- Rh(CH2CHCHCH2) on Rh(111): rev-vdW-DF2 shortest bond from adsorbate Rh to surface Rh 2.42 Å, shortest bond from adsorbate C to surface Rh 2.19 Å, longest C-C bond length within the adsorbate 1.47 Å, longest Rh-C bond length within the adsorbate 2.15 Å